ScMoO₄ [C2/m]
functional: r2SCAN+rVV10
mass per unit volume: 4.98 g/cm^3
ΔE vs. competing phases: 30 meV/atom
atomization energy per atom: 6.46 eV per atom

Sc₂GaC [P6₃/mmc]
functional: r2SCAN+rVV10
mass per unit volume: 4.17 g/cm^3
ΔE vs. competing phases: 75 meV/atom
atomization energy per atom: 5.43 eV per atom
total DOS at the Fermi energy: 0.60 per eV per atom

Ti2Au2Cd9 [I4/mmm]
functional: r2SCAN+rVV10
mass per unit volume: 9.71 g/cm^3
ΔE vs. competing phases: 14 meV/atom
atomization energy per atom: 2.40 eV per atom
total DOS at the Fermi energy: 0.33 per eV per atom

Sc(IO3)3 [P63]
functional: r2SCAN
mass per unit volume: 4.56 g/cm^3
ΔE vs. competing phases: 13 meV/atom
atomization energy per atom: 3.56 eV per atom

Pb(OH)Br [R3m]
functional: r2SCAN
mass per unit volume: 6.22 g/cm^3
ΔE vs. competing phases: 51 meV/atom
atomization energy per atom: 3.46 eV per atom
expt.: Pb(OH)Br (rhombic (laurionite-type, bromolaurionite), Pnma): density 6.721 g/cm³ (single crystal, 292 K, printed as specific gravity)

LiPt₂Cu [Pmm2]
functional: PBEsol
mass per unit volume: 14.25 g/cm^3
total DOS at the Fermi energy: 0.37 per eV per atom

CaPtB [P6̄m2]
functional: r2SCAN
mass per unit volume: 7.86 g/cm^3
ΔE vs. competing phases: 157 meV/atom
atomization energy per atom: 5.28 eV per atom
total DOS at the Fermi energy: 0.56 per eV per atom

Sc₃B₂ [P6̄m2]
functional: r2SCAN
mass per unit volume: 3.28 g/cm^3
ΔE vs. competing phases: 20 meV/atom
atomization energy per atom: 5.41 eV per atom
total DOS at the Fermi energy: 0.53 per eV per atom

L10 MgIn
functional: r2SCAN
mass per unit volume: 5.09 g/cm^3
ΔE vs. competing phases: -10 meV/atom
atomization energy per atom: 2.19 eV per atom
total DOS at the Fermi energy: 0.36 per eV per atom

CdSnI4 [R-3m]
functional: optB86b-vdW
mass per unit volume: 5.38 g/cm^3
ΔE vs. competing phases: 6 meV/atom

Li₂Pd [I4/mmm]
functional: PBEsol
mass per unit volume: 4.86 g/cm^3
total DOS at the Fermi energy: 0.26 per eV per atom

YZnPO [R3̄m]
functional: r2SCAN
mass per unit volume: 5.09 g/cm^3
ΔE vs. competing phases: -38 meV/atom

CaRhGeSi [Cmcm]
functional: r2SCAN
mass per unit volume: 5.31 g/cm^3
atomization energy per atom: 4.70 eV per atom
total DOS at the Fermi energy: 0.383 per eV per atom

BaNi₂Si [Pmmn]
functional: r2SCAN
mass per unit volume: 5.95 g/cm^3
ΔE vs. competing phases: -43 meV/atom
atomization energy per atom: 4.47 eV per atom
total DOS at the Fermi energy: 0.41 per eV per atom

NaGa₂Al₂ [I4/mmm]
functional: r2SCAN
mass per unit volume: 3.70 g/cm^3
ΔE vs. competing phases: -48 meV/atom
atomization energy per atom: 2.96 eV per atom
total DOS at the Fermi energy: 0.18 per eV per atom

KMo₂ReTe₃ [P2₁/m]
functional: r2SCAN+rVV10
mass per unit volume: 7.31 g/cm^3
ΔE vs. competing phases: 67 meV/atom
atomization energy per atom: 4.51 eV per atom
total DOS at the Fermi energy: 0.33 per eV per atom

Fe₄ZnB₄ [Pmmn]
functional: r2SCAN
mass per unit volume: 7.04 g/cm^3
ΔE vs. competing phases: 18 meV/atom
atomization energy per atom: 5.21 eV per atom
total DOS at the Fermi energy: 0.39 per eV per atom

Ni2CoTeO6 [R3]
functional: r2SCAN+U
mass per unit volume: 6.28 g/cm^3
ΔE vs. competing phases: -7 meV/atom

HfNbWN₅ [Cmc2₁]
functional: r2SCAN
mass per unit volume: 8.41 g/cm^3
atomization energy per atom: 6.61 eV per atom

Na2LiHSe2 [R3m]
functional: PBE
mass per unit volume: 2.82 g/cm^3
ΔE vs. competing phases: 58 meV/atom
atomization energy per atom: 2.70 eV per atom

KSb₃O₅ [P2₁/c]
functional: r2SCAN
mass per unit volume: 4.68 g/cm^3
ΔE vs. competing phases: -9 meV/atom
atomization energy per atom: 4.06 eV per atom
expt.: density 4.84 g/cm³

CaAuAs [P63/mmc]
functional: r2SCAN+rVV10
mass per unit volume: 7.86 g/cm^3
ΔE vs. competing phases: -115 meV/atom
atomization energy per atom: 4.01 eV per atom
total DOS at the Fermi energy: 0.03 per eV per atom

RbCuPdSe₅ [P2₁/m]
functional: r2SCAN
mass per unit volume: 5.21 g/cm^3
ΔE vs. competing phases: -15 meV/atom
atomization energy per atom: 3.18 eV per atom

CsHgAs [C2/m]
functional: r2SCAN
mass per unit volume: 5.98 g/cm^3
ΔE vs. competing phases: 99 meV/atom
atomization energy per atom: 1.70 eV per atom

Li₁₅Ca₅YF₂₈ [P4mm]
functional: r2SCAN
mass per unit volume: 3.10 g/cm^3
ΔE vs. competing phases: 25 meV/atom
atomization energy per atom: 4.87 eV per atom

Y₂Al [Pnma]
functional: PBEsol
mass per unit volume: 4.41 g/cm^3
total DOS at the Fermi energy: 0.85 per eV per atom
expt.: density 4.344 g/cm³ (X-ray density)

LaBiNb₂O₈ [P2]
functional: r2SCAN
mass per unit volume: 6.78 g/cm^3
ΔE vs. competing phases: 14 meV/atom
atomization energy per atom: 6.33 eV per atom

iodide sodalite (Na₄Al₃Si₃O₁₂I)
functional: r2SCAN
mass per unit volume: 2.62 g/cm^3
ΔE vs. competing phases: -28 meV/atom
atomization energy per atom: 5.68 eV per atom

CaTiSi₂O₇·3H₂O [P1]
functional: r2SCAN
mass per unit volume: 2.70 g/cm^3
atomization energy per atom: 5.12 eV per atom

Nb₂Sn [Pnma]
functional: r2SCAN
mass per unit volume: 8.82 g/cm^3
ΔE vs. competing phases: 21 meV/atom
atomization energy per atom: 5.53 eV per atom
total DOS at the Fermi energy: 0.47 per eV per atom

NaPdAg₆ [Fm3̄m]
functional: r2SCAN
mass per unit volume: 9.30 g/cm^3
total DOS at the Fermi energy: 0.265 per eV per atom

InS [Pnma]
functional: r2SCAN
mass per unit volume: 4.54 g/cm^3
ΔE vs. competing phases: 5 meV/atom
atomization energy per atom: 3.38 eV per atom
expt.: InS (Pnnm): density 5.18 g/cm³